Simulation summary

Sc₂HfRu₂ [P3̄m1] / DFT-PBEsol / elastic tensor component C33: 144.1 GPa / elastic tensor component C44: 52.99 GPa / Poisson's ratio (Voigt–Reuss–Hill average): 0.358 / longitudinal acoustic velocity (polycrystalline average): 4.637 km s⁻¹ / polycrystalline transverse sound velocity: 2.179 km s⁻¹ / Debye temperature from elastic constants: 273.8 K